Calculated properties

* ferroelectric o-phase (Pca21) Hf0.5Zr0.5O2 (001) layer between two grounded Pd (110) contacts, 8 cation planes thick, ordered alloy, fcc Pd strained to fit the film, abrupt single-domain model, polarization relative to cubic fluorite, at the interface P points away from: r2SCAN+rVV10 (remark: not checked against measurements; an electrode reconstructed) density of atomic contacts across the interface between film-side O and electrode-side Pd 10.1 per nm², minimum O(film)–Pd(electrode) interatomic distance d_min 1.98 Å, interatomic distance averaged over O(film)···Pd(electrode) contacts 2.07 Å, density of atomic contacts across the interface between film-side Zr and electrode-side Pd 7.6 per nm², minimum Zr(film)–Pd(electrode) interatomic distance d_min 2.91 Å, interatomic distance averaged over Zr(film)···Pd(electrode) contacts 3.30 Å